Calculated properties

crystal; symmetry; theory; remark; magnetic moment [μB/atom]
Ca26CrF54; Immm; DFT (r2SCAN); the magnetic order is undecided; 0.05
AlBe3Ta2; P63/mmc; DFT (r2SCAN); -; 0.00
Hg2CdO2(SeO4); P-1; r2SCAN+rVV10; -; 0.00
V4ZrO12; C2; hybrid DFT (HSE06); -; 0.00
Li2Ta4O11; R-3c; r2SCAN+rVV10; -; 0.00
Pt2ScSi; Cmcm; DFT (r2SCAN); -; 0.00
Ca9Sn3O2; P-3m1; r2SCAN+rVV10; -; 0.00
Al2S3; P-3m1; r2SCAN+rVV10; -; 0.00
CdHgSeS; R3m; r2SCAN+rVV10; -; 0.00
Cu4Pd3Mn; Im-3m; DFT (r2SCAN); -; 0.58
Hf2Re3Mn; P63/mmc; DFT (r2SCAN); -; 0.00
Re2RhPt8; C2/m; DFT (r2SCAN); -; 0.00
Zn7Cd16Mg8CuSe32; C2; r2SCAN+rVV10; the magnetic order is undecided; 0.02
Zr5LuGe4; P4/m; DFT (r2SCAN); the magnetic order is undecided; 0.09
InBaF5; P212121; DFT (r2SCAN); -; 0.00
FePd6Au; P4/mmm; DFT (r2SCAN); -; 0.66